According to DFT (r2SCAN), Al2 C2 Cr1 Nb3 (P3m1, no. 156) has an average volume per atom of 13.7 Å3/atom.